Calculations on monoclinic NbVNi4 [C2/m] with DFT-r2SCAN yield a plasma frequency of 4.08 eV, a root mean square (RMS) electron velocity on the Fermi surface of 3.37 ×10⁵ m/s, a ρλ of 10.5 ×10⁻¹⁶ Ω m², a lowest plasma frequency ωp of 2.99 eV, a largest principal plasma frequency of 5.03 eV and a ρ0λ along the best axis of 6.77 ×10⁻¹⁶ Ω m².